First-principles data

crystal	space group	functional	formation energy [eV/atom]
trigonal ordered W0.25Mo0.75TeSe	#156	r2SCAN+rVV10	-0.4
monoclinic ordered K0.5Na0.5AsO3	#15	r²SCAN	-1.6
Cs3Mo6O2(PO4)2(P2O7)4	P-1	r2SCAN+U	-2.4
monoclinic C6H12Cl2CuN4O4	#14	r2SCAN+rVV10	-0.6
monoclinic CaNiCu	#8	r²SCAN	-0.1
cubic BaScB12	#225	r²SCAN	-0.4
orthorhombic Y6RhIr5	#65	r²SCAN	-0.9
orthorhombic NiCu6Au5	#65	r²SCAN	0.0
cubic Rb2KAlF6	#225	r²SCAN	-3.4
monoclinic Li5AgCl6	#12	r²SCAN	-1.8
LaAgZnAl	F-43m	r²SCAN	-0.3
orthorhombic Mg2Ag3Al	#65	r²SCAN	-0.2
monoclinic RbPu(CO3)2	#15	r²SCAN	-2.2
Pb2SnF8	C2/m	r²SCAN	-2.7
scheelite-type UGeO4	-	r2SCAN+U	-2.8
monoclinic Y6Ge3AsS2	#12	r²SCAN	-1.6
orthorhombic LaCu6Al6	#71	r²SCAN	-0.3
tetragonal VCu2Au3	#123	r²SCAN	-0.1
rhombohedral NbNi4Zn3	#166	r²SCAN	-0.2
monoclinic Cu3SnSe3S	#8	r²SCAN	-0.4
triclinic Cu7Ag	#2	r²SCAN	0.1
monoclinic Zr4NiCuP2	#6	r²SCAN	-1.0
Ca2Rh2O7	Fd-3m	r²SCAN	-1.7
monoclinic MgInSn4	#12	r²SCAN	0.1
Sr2InSbP	P21/m	r2SCAN+rVV10	-0.9
tetragonal Ti4ZnGe7	#119	r²SCAN	-0.4
monoclinic Ba2Pd6AuP	#12	r²SCAN	-0.7
monoclinic Na2RhF8	#12	r²SCAN	-2.0
LaMg6Ga2	P4/mmm	r²SCAN	-0.3
tetragonal NbOF3 (niobium oxytrifluoride)	#136	r2SCAN+rVV10	-3.2
GdP7	P21/c	r²SCAN	-0.4
NaLiSiF6	P312	r²SCAN	-3.4